First-principles data

Compound & Symmetry & Case & Theory & Result \\
\hline
V$_{6}$CoSi & Pm-3 & (312) face, without spin polarization & r²SCAN & surface energy γ 2.89 J/m² \\
Ba4Sr2Y3Sb3O18 & P1 & - & r²SCAN & high-frequency dielectric constant ε$_{∞}$ (r2SCAN) 3.88 \\